Simulation summary

ferroelectric orthorhombic hafnia, Ti-Sc pair (Ti_Hf–Sc_Hf); DFT (r2SCAN) (remark: some electrons of Sc_Hf–Ti_Hf(-6) may be the host's own; Sc_Hf–Ti_Hf(-6) may not be converged); metastable transition level ε(-5/-6) measured from the VBM: 5.04 eV